O vacancy decorated with 2 H atoms near the amorphous La2O3/amorphous SiO2 interface, 0.5 Å into the amorphous La2O3 from interface 1 by TASK (remark: one site in one model; one charge is only metastable; the passivant doesn't stay bonded at the defect; includes a wider rearrangement of the stack; an unsure charge correction; the same calculation in HSE06 missed its lab check) => transition level above valence band of amorphous La2O3 (+3/+2) -0.40 eV
near-interfacial V_O in an amorphous La2O3/HfO2 bilayer, both layers amorphous, 2.3 Å into the amorphous La2O3 from interface 1, at a site bonded to 4 La by r²SCAN (remark: one site in one model; a metastable level in HSE06; the glass itself may hold the carrier; a lower electronic state wasn't relaxed; includes a wider rearrangement of the stack; the same calculation in HSE06 missed its lab check) => transition level above valence band of amorphous La2O3 (+1/0) 3.06 eV